Computed values

Calculations on the point defect Ca_{Ba} in EuGe2-type BaSi2 (16.7% Ca) with DFT-r2SCAN yield a DOS within ~0.4 eV of E_F of 0.250 states/eV per atom.
Calculations on tetragonal Co13Au2Ni12 (I4/mmm) (far pair) with optPBE-vdW yield a DOS within ~0.4 eV of E_F of 1.118 states/eV per atom, a near-E_F spin polarization of -66.05 %, a M_tot per cell of 28.22 μ_B and a largest local spin magnetic moment μ_spin of 1.711 μ_B.